Calculated properties

Task: estimate the r2SCAN+U result for monoclinic Pu2NaRbI8 (P2/m, no. 10).
Answer: EFG tensor eigenvalue Vzz for Rb 2.84 ×10²¹ V/m², EFG asymmetry parameter η at the Rb site 0.04, Rb quadrupolar coupling constant CQ (absolute value) 9.18 MHz, highest-frequency Rb NQR line 4.59 MHz, EFG tensor eigenvalue Vzz for Na 0.74 ×10²¹ V/m² and EFG asymmetry parameter η at the Na site 0.55

Q: What does DFT-r2SCAN give for Co3S4 (Fd-3m)?
A: The rate of change of the band gap with pressure is -27.8 meV/GPa, the calculated volume deformation potential of the band gap aV is 2.98 eV, the calculated slope of the minimum direct gap vs. ln(V/V0) is 2.88 eV, the volume dependence of the magnetic moment, ∂ln m/∂ln V is 1.17 and the inverse volume compressibility is 107 GPa.

Q: What does DFT-r2SCAN give for tetragonal In3PtZr12 (P4/mmm, no. 123)?
A: The unscreened intraband plasma energy is 2.72 eV, the minimum unscreened plasma energy over polarizations is 2.31 eV, the energy of the lowest-lying plasmon is 15.89 eV, the LSPR quality factor −ε′/ε″ (λ = 633 nm) is 0.35, the solar-weighted absorptance of an optically thick sample is 37 % and the visible light transmission (VLT) through a 10 nm film is 24 %.

Task: estimate the r2SCAN+U result for triclinic Ta2CrCa2O8 (P-1, no. 2).
Answer: shear modulus G 41.5 GPa, E 109 GPa, lateral contraction ratio ν 0.31, mass density 6.25 g cm⁻³, inverse volume compressibility 80.6 GPa and elastic anisotropy index Aᵁ 2.6